DFT results

At the PBEsol level, the band of the antisymmetric deformation of CH3 bonded to N (8 modes per cell) at the reacting site after the step O-Mo(NMe2)3* → O-MoH(NMe2)2* + MeN=CH2 (earlier: Mo(NMe2)4 binds at O-H and loses NMe2 as HNMe2) on α-cristobalite SiO2(101) with 4.9 single silanols per nm² (1.6 nm² cell) (remark: not checked against measurements; the product may have lower forms; rough, from few k-points) shows an in-plane infrared intensity I_x + I_y per cell of 56 km/mol.